Simulation summary

Compound  Symmetry  Functional  Remark  Result
rhombohedral Cd$_{2}$Mn$_{3}$Te$_{5}$  R3m, #160  GGA-PBEsol  not the ground state  largest spin moment on one atom 4.309 μB
monoclinic NbW$_{2}$MoS$_{8}$  Cm, #8  r2SCAN+D3(BJ)  -  density of states within about 0.4 eV of the Fermi level 0.213 states/eV per atom